Calculated properties

With HSE06, we obtain for InGa3Sb4 in Pm a hole mass (harmonic mean over directions) of 0.075 m_e.
With AM05, we obtain for Mg2SiTe2Se2 in Fmm2 a hole mass (harmonic mean over directions) of 0.805 m_e.
With PBEsol, we obtain for Li2PbGeSeS3 in Cm (remark: doubtful) a hole mass (harmonic mean over directions) of 0.703 m_e.
Calculations on Sb3GaSe3STe2 in Cm with rVV10 yield a hole mass (harmonic mean over directions) of 0.380 m_e, a highest zone-centre vibration of the computed cell of 232.4 cm⁻¹ and an energy of mixing from Sb3GaSe4Te2 and Sb3GaS4Te2 in the Cm structure of -7.177 meV/atom.
Calculations on Sn2PtSe5S in Cm with rVV10 yield a hole mass (harmonic mean over directions) of 0.179 m_e, a shear modulus (Hill average) of 18.19 GPa, a Young's modulus (Hill average) of 46.69 GPa, a highest zone-centre vibration of the computed cell of 267.0 cm⁻¹, an energy of mixing from Sn2PtSe6 and Sn2PtS6 in the P-31m structure of 2.734 meV/atom and a Poisson's ratio (Hill average) of 0.283.
With LDA (VWN), we obtain for Mg4ZnO5 in I4/m (remark: doubtful) a hole mass (harmonic mean over directions) of 2.375 m_e.
Calculations on MgGa2Se4 in Fd-3m with PBEsol (remark: doubtful) yield a hole mass (harmonic mean over directions) of 0.628 m_e.
With HSE12, we obtain for RbCrTeS in Cm (remark: doubtful) a hole mass (harmonic mean over directions) of 0.551 m_e.
Calculations on AgAuIn2Te4 in Fmm2 with PBEsol yield a hole mass (harmonic mean over directions) of 0.512 m_e, a shear modulus (Hill average) of 5.95 GPa, a Young's modulus (Hill average) of 16.01 GPa, a highest zone-centre vibration of the computed cell of 204.7 cm⁻¹, an energy of mixing from AuInTe2 and AgInTe2 in the I-42m structure of -2.879 meV/atom and a Poisson's ratio (Hill average) of 0.346.
With PBEsol, we obtain for BaTiV2O8 in P-3m1 (remark: doubtful) a hole mass (harmonic mean over directions) of 2.167 m_e.
Calculations on Ga5P4As in R3m with r2SCAN yield a hole mass (harmonic mean over directions) of 0.227 m_e.
Calculations on Pt2Cl5F3 in Cm with HSE06 (remark: doubtful) yield a hole mass (harmonic mean over directions) of 2.217 m_e.